Calculated properties

We ran r²SCAN+U on K$_{3}$Li$_{2}$Ti$_{2}$F$_{11}$ [P4mm] and found that its density is 3.15 g/cm³ and its energy above competing phases is 43 meV/atom.

We ran r²SCAN+rVV10 on BaBeSiO$_{4}$ [P6$_{3}$] and found that its density is 4.40 g/cm³, its energy above competing phases is -8 meV/atom and its cohesive energy is 6.43 eV/atom.

We ran r²SCANh on Cs$_{9}$In$_{5}$Si$_{7}$O$_{26}$ [P1] and found that its formation energy is -2.36 eV per atom.

When Co$_{2}$HfGe [Fm-3m] is calculated with DFT-r2SCAN, the volume is 13.5 Å³ per atom.

We ran DFT-r2SCAN on CsFeSiO$_{4}$ [C2] and found that its density is 3.82 g/cm³, its energy above competing phases is 55 meV/atom and its cohesive energy is 5.39 eV/atom.

When CdIn2GeAs4 [P-42m] is calculated with r²SCAN+rVV10, the formation energy is -0.20 eV per atom.

We ran r²SCAN+rVV10 on LaNiPdCu [Pmma] and found that its bulk modulus is 106 GPa.

We ran AFQMC on cohesion (with the RPA's size correction) on K$_{4}$HgP$_{2}$ [R-3m] and found that its cohesive energy by AFQMC is 2.02 eV per atom and its share of the cohesive energy that comes from correlation is 56 %.

When Zn2SnGeP4 [I-4] is calculated with the RPA on the volume (on r²SCAN's orbitals), the volume by the RPA is 21.22 Å³ per atom.

When Ni$_{3}$Hg$_{2}$S$_{2}$ [R-3m] is calculated with DFT-r2SCAN, the magnetic moment is 0.00 μB per atom.

When RuV$_{2}$O$_{5}$ [Pmn2$_{1}$] is calculated with r²SCAN+U (remark: the magnetic order is undecided), the magnetic moment is 0.16 μB per atom.

When BiSc$_{2}$F$_{3}$ [P2/m] is calculated with r²SCAN+rVV10, the density is 4.97 g/cm³, the energy above competing phases is 44 meV/atom, the cohesive energy is 5.37 eV/atom and the states at Fermi level is 0.06 per eV per atom.

When Ba$_{2}$TiSiP$_{4}$ [I-42d] is calculated with DFT-r2SCAN, the volume is 37.3 Å³ per atom.

When PtGa$_{2}$SiS$_{6}$ [R-3m] is calculated with r²SCAN+rVV10, the formation energy is -0.50 eV per atom.

As measured, CrAs (B31 (MnP type), Pnma) has a density of 6.81 g/cm³. When chromium arsenide [P6$_{3}$/mmc] is calculated with r²SCAN+rVV10, the density is 6.38 g/cm³, the cohesive energy is 3.81 eV/atom and the states at Fermi level is 0.32 per eV per atom.

When an ordered Cs$_{0.5}$Rb$_{0.5}$Cu$_{2}$F$_{6}$(101) slab [Pmn2$_{1}$] is calculated with r²SCAN+rVV10 (remark: may be polar), the surface energy is 0.53 J/m².

We ran r²SCAN+U+rVV10 on Co(H$_{2}$PO$_{2}$)Cl·H$_{2}$O [Pbca] and found that its magnetic moment is 0.00 μB per atom.

We ran r²SCAN+rVV10 on In$_{4}$As$_{2}$S$_{3}$ [Cc] and found that its formation energy is -0.54 eV per atom.

When YMgGaO$_{4}$ [P-1] is calculated with DFT-r2SCAN, the density is 4.79 g/cm³ and the cohesive energy is 5.84 eV/atom.

We ran DFT-r2SCAN on an AgZn$_{2}$InS$_{4}$(102) slab [I-42m] and found that its surface energy is 0.49 J/m².

We ran r²SCAN+rVV10 on HgWI$_{6}$ [P-1] and found that its formation energy is -0.19 eV per atom.

When NbCrSn$_{4}$ [F222] is calculated with DFT-PBEsol, the bulk modulus is 92 GPa.

We ran DFT-r2SCAN on Ag$_{4}$CdFe$_{2}$SnO$_{8}$ [C2/m] and found that its largest atomic moment is 3.87 μB and its lead of parallel spins over the best other order is -47 meV per magnetic atom.

We ran DFT-r2SCAN on a CaReSiO$_{5}$(11-1) slab [C2/c] and found that its surface energy is 1.24 J/m².